Computed values

lanthanum lutetium copper oxide LaLuCu<sub>2</sub>O<sub>6</sub> (R32) by r2SCAN meta-GGA (remark: doubtful: the cell and its end members may not have kept one structure) → ΔE<sub>mix</sub> vs. R-3c LaCuO<sub>3</sub> and R-3c LuCuO<sub>3</sub> 17.39 meV atom⁻¹